Compound; Space group; Functional; Remark; Formation energy from the elements [eV per atom]
InScO3; P3m1; r2SCAN meta-GGA; doubtful: it includes the strain energy of another functional's geometry; -2.63